Computed values

Task: estimate the PET-MAD-S 1.6 (machine-learned potential) result for GaSc5N6 in P-6m2.
Answer: enthalpy of formation -1.79 eV atom⁻¹

Q: What does DFT-PBE give for trigonal PtRhCs₄F₁₂ in P3̄m1?
A: The enthalpy of formation is -2.21 eV atom⁻¹.

Task: estimate the DFT-r2SCAN result for YScAlN3 in P3m1.
Answer: enthalpy of formation -1.73 eV atom⁻¹

Task: estimate the MACE-MPA-0 (machine-learned potential) result for AlB2PAs2 in P3m1.
Answer: enthalpy of formation -0.05 eV atom⁻¹